DFT results

1. monoclinic polymorph of Hf₀.₅Zr₀.₅O₂ (space group P21/c), εxx = εyy = +2% referred to the polar phase's (111) plane, this phase's own lowest-energy orientation, one SQS realization, Hf₁₆Zr₁₆O₆₄: r2SCAN+rVV10 average AIM (Bader) charge of Hf 2.72 e, average AIM (Bader) charge of Zr 2.68 e, average AIM (Bader) charge of O -1.35 e
2. monoclinic Hf₀.₅Zr₀.₅O₂ (P21/c) with uncompensated O vacancies on 3.12% of O sites, εxx = εyy = +2% referred to the polar phase's (111) plane, this phase's own lowest-energy orientation, one SQS realization, Hf₁₆Zr₁₆O₆₂: r2SCAN+rVV10 average AIM (Bader) charge of Hf 2.72 e, average AIM (Bader) charge of Zr 2.52 e, average AIM (Bader) charge of O -1.35 e
3. monoclinic polymorph of HfO₂ (space group P21/c), pinned to the (011) surface mesh of the polar phase at -3% biaxial strain, own lowest-energy film orientation: r2SCAN+rVV10 average AIM (Bader) charge of Hf 2.73 e, average AIM (Bader) charge of O -1.36 e
4. nitrogen-substituted Hf₀.₅Zr₀.₅O₂ in the antipolar orthorhombic Pbca structure (6.25% of anion sites substituted, compensating vacancies on 3.12% of oxygen sites), relaxed lattice parameters and positions (zero stress), one Hf₁₆Zr₁₆O₅₈N₄ SQS, no configurational averaging: r2SCAN+rVV10 average AIM (Bader) charge of Hf 2.69 e, average AIM (Bader) charge of Zr 2.67 e, average AIM (Bader) charge of O -1.36 e, average AIM (Bader) charge of N -1.76 e
5. Pca2₁ HfO₂ with an uncompensated oxygen-vacancy concentration of 3.12% of the O sublattice, Hf₃₂O₆₂ supercell, -2% biaxial strain in the (001) film plane: r2SCAN+rVV10 average AIM (Bader) charge of Hf 2.64 e, average AIM (Bader) charge of O -1.36 e
6. monoclinic (P21/c) HfO2 with N on 3.12% of the anion sites and F on 3.12% of the anion sites, fully relaxed Hf₃₂O₆₀N₂F₂ supercell: r2SCAN+rVV10 average AIM (Bader) charge of Hf 2.71 e, average AIM (Bader) charge of O -1.36 e, average AIM (Bader) charge of N -1.75 e, average AIM (Bader) charge of F -0.81 e
7. Pca2₁ HfO₂ with an uncompensated oxygen-vacancy concentration of 3.12% of the O sublattice, fully relaxed Hf₃₂O₆₂ supercell: r2SCAN+rVV10 average AIM (Bader) charge of Hf 2.65 e, average AIM (Bader) charge of O -1.37 e